Calculated properties

amorphous InGaZnO$_4$ (a-InGaZnO$_4$), O atom (neighbours Ga at 1.85 Å (which has 4 O), Ga at 1.86 Å (4 O), Zn at 2.00 Å (4 O); 2.83 Å from the defect) at an O vacancy (charge +2; the missing O was bonded to 1 In and 2 Ga; nearest metals In at 2.1 Å, Ga at 2.6 Å, Ga at 2.7 Å, Ga at 2.8 Å and Zn at 3.0 Å) by HSE06 on r2SCAN geometries (remark: such values missed their lab check; a learned potential made the glass; includes a lasting rearrangement of the glass) → ¹⁷O quadrupolar coupling constant C_Q 5.37 MHz, η (EFG) 0.78